[rev-vdW-DF2] reaction Ru(dmpd)2* → Ru(dmpd)* + dmpd* on Ru(10-15), dmpd: 2,4-dimethylpentadienyl (remark: DFT didn't follow the whole path): TS Ru···C distance (bond cleavage) = 2.20 Å, imaginary frequency of the transition state (magnitude, rigid slab) = 22 1/cm, net charge on the adsorbate at the saddle point (Bader partitioning) = -0.85 e, ΔZPE‡ (forward) = -0.04 eV